{"formula": "AuCu₂(001)", "sg": "#141", "case": "11.5 Å thin film", "xc": "HSE06 hybrid DFT", "remark": "doubtful: the k-mesh, or the interpolation on it, may be too coarse", "work function [eV]": 4.7}